When NaBiSeS in I41md, No. 109 is calculated with PBE+D3 (remark: doubtful: it includes the strain energy of another functional's geometry), the mixing energy relative to NaBiS2 and NaBiSe2 in the I41/amd structure is 10.22 meV/atom.